Simulation summary

compound & system & method & remark & result \\
\hline
gaseous Ni(CO)3(thf) & name: tricarbonyl(tetrahydrofuran)nickel & ωB97X-D3(BJ) & - & Ni partial atomic charge (Hirshfeld) -0.07 e; Hirshfeld partial charge on each coordinated CO -0.03 e; Hirshfeld charge on the tetrahydrofuran ligand 0.18 e \\
gaseous Ni(CNMe)⁺ & doublet, cation of: (methyl isocyanide)nickel & ωB97X-D3(BJ) & - & Ni partial atomic charge (Hirshfeld) 0.62 e; Hirshfeld charge on the methyl isocyanide ligand 0.38 e; Hirshfeld spin population ρ_spin(Ni) 0.98; Hirshfeld spin population on the methyl isocyanide ligand 0.02 \\
gaseous Ni(CO)3(SMe2)⁻ & doublet, in loosely held pieces, anion of: tricarbonyl(dimethyl sulfide)nickel & ωB97X-D3(BJ) & - & Ni partial atomic charge (Hirshfeld) -0.20 e; Hirshfeld spin population ρ_spin(Ni) 0.10 \\
gaseous Ni(OH)(acac)⁺ & doublet, cation of: (acetylacetonato)(hydroxo)nickel & ωB97X-D3(BJ) & a ground state's spin is unsure & Ni partial atomic charge (Hirshfeld) 0.51 e; net Hirshfeld charge of the hydroxide ligand -0.13 e; Hirshfeld partial charge on the acetylacetonate (acac) group 0.63 e; Hirshfeld spin population ρ_spin(Ni) 1.58; Hirshfeld spin population of the OH ligand 0.32; Hirshfeld spin population on the acetylacetonato ligand -0.89 \\
gaseous Ni(CO)2(PMe3)⁺ & doublet, cation of: dicarbonyl(trimethylphosphine)nickel & ωB97X-D3(BJ) & - & Ni partial atomic charge (Hirshfeld) 0.13 e; lowest sum of C and O Hirshfeld charges within one carbonyl ligand 0.18 e; highest q_Hirshfeld among the carbonyl ligands 0.21 e; Hirshfeld charge on the trimethylphosphine ligand 0.49 e; Hirshfeld spin population ρ_spin(Ni) 0.90; Hirshfeld spin population per carbonyl ligand (minimum value) 0.02 \\
gaseous NiCl2(NH3)⁻ & doublet, anion of: amminedichloronickel & ωB97X-D3(BJ) & - & Ni partial atomic charge (Hirshfeld) -0.11 e; partial charge per Cl atom (Hirshfeld) -0.52 e; sum of Hirshfeld atomic charges over the NH3 ligand 0.15 e; Hirshfeld spin population ρ_spin(Ni) 0.94; minimum Cl atomic spin population (Hirshfeld) 0.01; maximum Hirshfeld spin population on a single Cl atom 0.02 \\
gaseous Ni(dmamp)⁻ & triplet, anion of: (1-dimethylamino-2-methyl-2-propoxo)nickel & ωB97X-D3(BJ) & a ground state's spin is unsure & Ni partial atomic charge (Hirshfeld) -0.43 e; Hirshfeld charge on the 1-dimethylamino-2-methyl-2-propoxo ligand -0.57 e; Hirshfeld spin population ρ_spin(Ni) 1.78; Hirshfeld spin population on the 1-dimethylamino-2-methyl-2-propoxo ligand 0.22 \\
gaseous Ni(OH)⁻ & triplet, anion of: hydroxonickel & ωB97X-D3(BJ) & a ground state's spin is unsure & Ni partial atomic charge (Hirshfeld) -0.57 e; net Hirshfeld charge of the hydroxide ligand -0.43 e; Hirshfeld spin population ρ_spin(Ni) 1.89; Hirshfeld spin population of the OH ligand 0.11 \\
gaseous Ni(CO)2(NH3) & name: amminedicarbonylnickel & ωB97X-D3(BJ) & - & Ni partial atomic charge (Hirshfeld) -0.05 e; Hirshfeld partial charge on each coordinated CO -0.10 e; sum of Hirshfeld atomic charges over the NH3 ligand 0.26 e \\
gaseous Ni(MeCp)(allyl) & name: (allyl)(methylcyclopentadienyl)nickel & ωB97X-D3(BJ) & - & Ni partial atomic charge (Hirshfeld) 0.10 e; sum of Hirshfeld atomic charges over the MeCp ligand -0.07 e; Hirshfeld fragment charge q(allyl) -0.03 e \\
gaseous NiBr(NH2) & name: amidobromonickel & ωB97X-D3(BJ) & - & Ni partial atomic charge (Hirshfeld) 0.39 e; Br partial atomic charge (Hirshfeld) -0.30 e; Hirshfeld charge of the amido ligand -0.09 e; Hirshfeld spin population ρ_spin(Ni) 1.61; Hirshfeld spin population ρ_spin(Br) 0.06; Hirshfeld spin population of the amido group 0.33 \\
gaseous NiBr & name: nickel monobromide & ωB97X-D3(BJ) & - & Ni partial atomic charge (Hirshfeld) 0.30 e; Br partial atomic charge (Hirshfeld) -0.30 e; Hirshfeld spin population ρ_spin(Ni) 1.00; Hirshfeld spin population ρ_spin(Br) 0.00 \\
gaseous NiH⁺ & triplet, cation of: nickel monohydride & ωB97X-D3(BJ) & - & Ni partial atomic charge (Hirshfeld) 0.96 e; H partial atomic charge (Hirshfeld) 0.04 e; Hirshfeld spin population ρ_spin(Ni) 1.85; Hirshfeld spin population ρ_spin(H) 0.15 \\
gaseous Ni(CO)2(PF3)⁻ & doublet, anion of: dicarbonyl(trifluorophosphine)nickel & ωB97X-D3(BJ) & - & Ni partial atomic charge (Hirshfeld) -0.26 e; Hirshfeld partial charge on each coordinated CO -0.24 e; PF3 ligand charge (Hirshfeld) -0.26 e; Hirshfeld spin population ρ_spin(Ni) 0.16; Hirshfeld α − β electron population per carbonyl ligand 0.29; Hirshfeld spin population on the trifluorophosphine ligand 0.25 \\
gaseous Ni(allyl)⁻ & triplet, anion of: (allyl)nickel & ωB97X-D3(BJ) & - & Ni partial atomic charge (Hirshfeld) -0.41 e; Hirshfeld fragment charge q(allyl) -0.59 e; Hirshfeld spin population ρ_spin(Ni) 1.77; Hirshfeld spin population on the allyl ligand 0.23 \\
gaseous Ni(NMe2)2⁻ & doublet, anion of: bis(dimethylamido)nickel & ωB97X-D3(BJ) & - & Ni partial atomic charge (Hirshfeld) -0.03 e; Hirshfeld charge on each NMe2 ligand -0.48 e; Hirshfeld spin population ρ_spin(Ni) 0.88; spin population on each dimethylamido group from Hirshfeld partitioning 0.06 \\